Calculated properties

GaPS3Se (P1, #1), iron-on-gallium substitution (FeGa)
functional: r2SCAN with HSE06 band edges
remark: further charges may be stable
number of unpaired electrons (q = +1): 4
number of unpaired electrons (q = 0): 5
number of unpaired electrons (q = -1): 4

Cd2HgTe3 (Cmc21, #36), tellurium antisite on the mercury site (TeHg)
functional: r2SCAN+rVV10 with HSE06 band edges
number of unpaired electrons (q = +2): 0.00
number of unpaired electrons (q = +1): 1
number of unpaired electrons (q = 0): 0.00
number of unpaired electrons (q = -2): 0.00

Li2CdSiS4 (Pmn21), Li on Si's site
functional: r2SCAN with HSE06 band edges
number of unpaired electrons (q = +3): 0.00
number of unpaired electrons (q = +2): 1
number of unpaired electrons (q = +1): 0.00
number of unpaired electrons (q = -1): 0.00
number of unpaired electrons (q = -2): 1
number of unpaired electrons (q = -3): 0.00

ordered MgSn0.5Ge0.5N2 (Pmn21, #31), magnesium vacancy (VMg)
functional: r2SCAN with HSE06 band edges
number of unpaired electrons (q = +4): 0.00
number of unpaired electrons (q = +3): 1
number of unpaired electrons (q = +2): 0.00
number of unpaired electrons (q = -1): 1
number of unpaired electrons (q = -2): 0.00

O2TeY2 (I4/mmm, #139), cobalt-on-yttrium substitution (CoY)
functional: r2SCAN with HSE06 band edges
number of unpaired electrons (q = -1): 3

Mg2VN3 (Cmc21), interstitial Mg
functional: r2SCAN with HSE06 band edges
remark: further charges may be stable
number of unpaired electrons (q = +2): 0.00
number of unpaired electrons (q = +1): 1

ordered CdSe0.75S0.25 (Pmn21, #31), europium-on-cadmium substitution (EuCd), Wyck. 4b, frac. coords. 0.24 0.67 0.0
functional: r2SCAN+rVV10 with HSE06 band edges
number of unpaired electrons (q = +1): 6
number of unpaired electrons (q = 0): 7

Pd3Se8Ta2 (Pbam, #55), molybdenum-on-tantalum substitution (MoTa)
functional: r2SCAN with HSE06 band edges
number of unpaired electrons (q = +1): 0.00
number of unpaired electrons (q = 0): 1

O3SrZr (Pnma, #62), niobium-on-zirconium substitution (NbZr)
functional: r2SCAN with HSE06 band edges
remark: further charges may be stable
number of unpaired electrons (q = +1): 0.00
number of unpaired electrons (q = 0): 1
number of unpaired electrons (q = -1): 2
number of unpaired electrons (q = -2): 3

ordered CuGa0.5Al0.5O2 (P-3m1, #164), gallium antisite on the copper site (GaCu)
functional: r2SCAN with HSE06 band edges
remark: further charges may be stable
number of unpaired electrons (q = +2): 0.00
number of unpaired electrons (q = +1): 1
number of unpaired electrons (q = 0): 0.00

GeO4Ti (Cmmm, #65), titanium interstitial (Ti_i)
functional: r2SCAN with HSE06 band edges
remark: further charges may be stable
number of unpaired electrons (q = +4): 0.00
number of unpaired electrons (q = +3): 1

MgP2Si (Pna21, #33), lithium-on-magnesium substitution (LiMg)
functional: r2SCAN with HSE06 band edges
remark: further charges may be stable
number of unpaired electrons (q = 0): 1
number of unpaired electrons (q = -1): 0.00

B6CaHfO18Sr6 (R-3, #148), niobium-on-hafnium substitution (NbHf)
functional: r2SCAN with HSE06 band edges
remark: further charges may be stable
number of unpaired electrons (q = +1): 0.00
number of unpaired electrons (q = 0): 1
number of unpaired electrons (q = -1): 2
number of unpaired electrons (q = -2): 3

As2CaMg2 (P-3m1, #164), arsenic interstitial (As_i)
functional: r2SCAN with HSE06 band edges
remark: further charges may be stable
number of unpaired electrons (q = +3): 0.00
number of unpaired electrons (q = +2): 1
number of unpaired electrons (q = -1): 0.00

pseudowollastonite-type BaGeO3 (C2/c, #15), cobalt-on-germanium substitution (CoGe), on the 8f position with (x, y, z) = (0.12, 0.46, 0.25)
functional: r2SCAN with HSE06 band edges
number of unpaired electrons (q = +2): 1
number of unpaired electrons (q = -1): 4
number of unpaired electrons (q = -2): 3

ordered Mg0.75Hg0.25S (P-43m, #215), lithium-on-mercury substitution (LiHg)
functional: r2SCAN with HSE06 band edges
number of unpaired electrons (q = +1): 0.00
number of unpaired electrons (q = 0): 1
number of unpaired electrons (q = -1): 0.00